Calculated properties

Task: estimate the r2SCAN+rVV10 result for RuIn15As16 (I-43m).
Answer: calculated energy band gap 0.0 eV

Task: estimate the r2SCAN+rVV10 result for SmSb3Se6 (P2_1/m).
Answer: V/N 27 Å^3/atom

Task: estimate the DFT (r2SCAN) result for the Zn interstitial in HfNbO4 (I4_1md).
Answer: net spin moment change of the simulation cell after inserting one zinc atom 0.00 μB

Task: estimate the DFT (r2SCAN) result for CaSc4O6 (Cmcm).
Answer: shear modulus of elasticity 83 GPa and E 213 GPa

Task: estimate the r2SCAN+rVV10 result for Th5Ge4As (I4/m).
Answer: shear modulus of elasticity 54 GPa and E 137 GPa

Task: estimate the DFT (r2SCAN) result for the (103) surface of Ru4AlGe3 (P4/mmm).
Answer: work function 4.6 eV

Task: estimate the r2SCAN+rVV10 result for VMo7S16 (P-6m2).
Answer: bulk modulus B0 59 GPa

Q: What does the study of adsorption in HSE06+D4 (starting from r2SCAN's structures) give for the (112) surface of D022-TiGa3 (I4/mmm)?
A: The E_ads(H) from HSE06+D4 is -0.37 eV.